Computed values

K₂HgSiSe₄ (I4̄2m, tetragonal)
functional: PBEsol+D3
E_form: -0.8 eV per atom

WAgGa (P4/nmm, tetragonal)
functional: AM05
remark: doubtful: it includes the strain energy of another functional's geometry
E_form: 0.1 eV per atom

GaInSSe (R3m)
functional: r2SCAN
remark: doubtful: it includes the strain energy of another functional's geometry
E_form: -0.5 eV per atom

La₂Pt₂Mg (Immm, orthorhombic)
functional: MS-B86bl
mean density of states in a window of roughly ±0.2 eV centred on E_F: 0.630 states/eV per atom